[PBEsol] Pu₂Zn₃Pd (R3̄m, rhombohedral) (remark: not the ground state): formation energy = -0.39 eV atom⁻¹
[r²SCAN] (100)-oriented AuSnAs surface (C2, monoclinic), 6.7 Å film: work function Φ = 4.47 eV
[HSE06] LaBi2Sb2 (Cmcm), (100) surface, 6.7 Å film: work function Φ = 3.99 eV
[LDA] (100)-oriented LaInOSe₂ surface (P4/nmm, tetragonal), 4.1 Å film: electron affinity χ = 3.83 eV
[HSE06] Na₄InRh₃Se₈ (R3̄m, rhombohedral): computed energy band gap = 1.36 eV
[r²SCAN] (112̄0)-oriented SrCoGe₂ surface (R3̄m, rhombohedral), 6.0 Å film (remark: doubtful: the cell isn't fully relaxed): magnetization M = 0.39 μ_B/atom
[LDA] HfTi₂SiO₈ (P2, monoclinic), F_O (next to 1 Si), 1 in 16: total spin moment ms of the cell = 1 μB, highest spin moment of any atom = 0.453 μB
[r²SCAN] Co₄Pt₅Zn (P4/mmm, tetragonal): volume = 13.5 Å^3/atom
[PBEsol] Mo₃Cr (Pm3̄n, cubic), neutral V_Cr, 32-atom cell: D(E) averaged from about 0.4 eV below to about 0.4 eV above EF = 0.832 states/eV per atom
[r2SCAN+rVV10] (100)-oriented CoGe₂ surface (C2/m, monoclinic), 14.4 Å film: work function Φ = 4.72 eV
[MS-PBEl] Ti₅Ru₆Al (Immm, orthorhombic): D(E) averaged from about 0.4 eV below to about 0.4 eV above EF = 0.305 states/eV per atom
[PBEsol+DMFT] Cu₃NiTe₄ (P4̄3m, cubic), Br_Te, 1 in 16: highest long-lived on-site d-electron moment in the paramagnetic (PM) phase = 0.155 μB, largest unscreened (instantaneous) d-shell local moment = 1.019 μB